Task: estimate the harmonic transition-state theory on optB88-vdW//rev-vdW-DF2 result for the dissociation of adsorbed SiH4 into adsorbed SiH3 and H on O-precovered Mo(110) (10.7 O atoms per nm²) (simulation cell of 1.12 nm² in the surface plane) (remark: the same calculation in rev-vdW-DF2 missed its lab check on clean surfaces' barriers; an adsorbed state may be short-lived; it may split as it lands; the layer has a lower arrangement that the search missed).
Answer: log10 of the forward rate constant in s⁻¹ (200 °C) 7.0, log10 of the forward rate constant in s⁻¹ (300 °C) 7.9 and log10 of the forward rate constant in s⁻¹ (400 °C) 8.6

Q: What does harmonic transition-state theory on RPBE//rev-vdW-DF2 give for the reaction cyclo[CH2CH2CHCHCH]* → CpH* + H* on Rh(211)?
A: The log10 of the forward rate constant in s⁻¹ (200 °C) is 9.5, the log10 of the forward rate constant in s⁻¹ (300 °C) is 10.0, the log10 of the forward rate constant in s⁻¹ (400 °C) is 10.3 and the log10 of the backward rate constant in s⁻¹ (300 °C, per site at unit coverages) is 6.9.

Q: What does harmonic transition-state theory on rev-vdW-DF2 give for the reaction cyclo[C(CH2CH3)(O)CHCHCHCH]* → (EtCp)* + O* on Ir(111) (remark: this method missed its lab check on barriers)?
A: The log10 of the forward rate constant in s⁻¹ (200 °C) is 3.9, the log10 of the forward rate constant in s⁻¹ (300 °C) is 5.6, the log10 of the forward rate constant in s⁻¹ (400 °C) is 6.7 and the log10 of the backward rate constant in s⁻¹ (300 °C, per site at unit coverages) is 1.2.

Task: estimate the harmonic transition-state theory on RPBE//rev-vdW-DF2 result for the reaction CHCOH* → CCOH* + H* on Ru(0001).
Answer: log10 of the forward rate constant in s⁻¹ (200 °C) 6.0, log10 of the forward rate constant in s⁻¹ (300 °C) 7.2, log10 of the forward rate constant in s⁻¹ (400 °C) 8.2, log10 of the backward rate constant in s⁻¹ (300 °C, per site at unit coverages) 7.0 and log10 of the reaction probability per collision from the gas (300 °C) 0.0